When the C-H pair (C_{Si}–Hᵢ) in β-Si₃N₄ (charge +1, atom: N with 1 C at 1.37 Å and 2 Si at 1.82 Å, 1.4 Å from the defect) is calculated with r2SCAN, the net Bader charge on N in the ground state is -1.85 e and the Δq_Bader(N) relative to the pristine bulk is 0.46 e.
We ran r2SCAN on r2SCAN+rVV10 geometries on an N atom (in C7H11NZr; bonded to 2 C and Zr; accepting an H bond from O) of the adsorbed product of the step O-Zr(C5H5)(NMe2)2* + H → O-Zr(C5H5)(NMe2)* + HNMe2 (earlier: ZrCp(NMe2)3 binds at O-H and loses NMe2 as HNMe2) on SiO₂(101) (α-cristobalite, single SiOH: 4.9 nm⁻²) (surface concentration Γ = 0.61 nm⁻²) (remark: the product may have lower forms) and found that its N Bader charge (ground state) is -1.27 e, its net Bader charge of the core-ionized nitrogen atom, core-hole charge included is -1.21 e and its adsorbate Bader electron gain in the core-hole state (overstates charge transfer) is 0.17.
When the Ge-N pair (Ge_{Ga}–Nᵢ) in wurtzite GaN (charge 0, atom: N with 1 N at 1.43 Å and 2 Ga at 1.84 Å, part of the defect) is calculated with r2SCAN, the net Bader charge on N in the ground state is -1.11 e and the Δq_Bader(N) relative to the pristine bulk is 0.50 e.
We ran r2SCAN on the B-O pair (B_{Al}–O_{N}) in wurtzite AlN (in the q = +1 charge state) and found that its mean Bader charge per atom for 3 N atoms lying 2.1 Å from the defect center is -2.34 e, its mean Bader charge per atom for 3 Al atoms lying 2.5 Å from the defect center is 2.42 e, its Bader charge of one Al atom 2.8 Å from the defect center is 2.40 e, its mean Bader charge per atom for 2 Al atoms lying 3.1 Å from the defect center is 2.40 e, its mean Bader charge per atom for 2 Al atoms lying 3.6 Å from the defect center is 2.40 e and its mean Bader charge per atom for 2 N atoms lying 3.8 Å from the defect center is -2.39 e.
When an N atom (in N2; bonded to N) of reacted N2O (split into N2 (on Ru) and O (on Ru)) on Ru(0001), with a quarter layer of O in hcp hollows (2×2) (coverage 0.99 per nm²) is calculated with r2SCAN on r2SCAN+rVV10 geometries (remark: other products may be lower), the N Bader charge (ground state) is 0.33 e, the net Bader charge of the core-ionized nitrogen atom, core-hole charge included is -0.60 e and the adsorbate Bader electron gain in the core-hole state (overstates charge transfer) is 0.99.